Calculated properties

CeTe in Pm3̄m, no. 221 was studied in r2SCAN+rVV10, where its magnetization equals 0.37 T and its spin polarization at EF equals 66 %.
Within r2SCAN+rVV10, OsOF₅ in Pna2₁, no. 33 is found to have a shortest Os–O bond length of 1.66 Å and a shortest Os–F bond length of 1.85 Å.
Within r2SCAN meta-GGA, InKP₂S₇ in C2, no. 5 is found to have a density of states effective mass for electrons of 3.4 m_e, an effective density of states at the conduction band edge at 300 K of 1.6e+20 per cm³, an energy difference between the first and second conduction bands of 0.47 eV, a hole mass of 2.0 m_e, a DOS effective mass m*_DOS (holes) of 3.0 m_e and an effective valence band density of states (300 K) of 1.3e+20 per cm³.
rutile VO2 in P42/mnm was studied in r2SCAN+U, where its modulus of the oxygen nuclear quadrupole coupling e²Qq/h equals 1.59 MHz and its max. NQR freq. (O) equals 0.470 MHz.
Within r2SCAN meta-GGA, TiIr4Zn3 in I4/mmm is found to have an average interband ε₂ between 800 and 2500 nm of 16.
Within HSE06 hybrid DFT, C₅H₄Br₁₃Cu₅N in P1̄, no. 2 is found to have a computed lowest direct bandgap of 1.90 eV.
IrLiCl₆ in C2, no. 5 was studied in r2SCAN+rVV10, where its Ir-projected spin moment magnitude from a calculation with spin-orbit coupling equals 0.64 Bohr magnetons.
Au₅Ag₂Mn in I4/mmm, no. 139 was studied in r2SCAN meta-GGA, where its Mn-projected spin moment magnitude from a calculation with spin-orbit coupling equals 4.35 Bohr magnetons.
ZnSeF in C2, no. 5 was studied in r2SCAN meta-GGA, where its shortest Zn–F bond length equals 1.92 Å and its smallest selenium–selenium separation d_min equals 2.40 Å.
Within r2SCAN meta-GGA, PtLaPO in P4/nmm, no. 129 is found to have an electronic density of states N(EF) with SO coupling of 0.31 per eV per atom and an atomization energy per atom with SOC of 5.89 eV per atom.
Within r2SCAN meta-GGA, GaZn₂Rh₃ in Cmmm, no. 65 is found to have an electron occupation of the 4d subshell per rhodium atom of 8.6, an occupied Rh 4d band center relative to the Fermi level of -2.20 eV, an electron occupation of the 3d subshell per zinc atom of 10, an occupied Zn 3d band center relative to the Fermi level of -6.86 eV, an electron occupation of the 4s subshell per gallium atom of 1.1 and an occupied Ga 4s band center relative to the Fermi level of -7.30 eV.
Ba₅Ge₄ in C2/m, no. 12 was studied in r2SCAN meta-GGA, where its shear modulus equals 17.3 GPa, its elastic modulus (E) equals 43.1 GPa, its ν equals 0.24, its density ρ equals 5.17 g cm⁻³, its K equals 25.4 GPa and its elastic anisotropy index Aᵁ equals 1.6.